First-principles data

Calculations on Sc2Ni [Pnma] with DFT-r2SCAN yield an average interband ε₂ between 800 and 2500 nm of 29.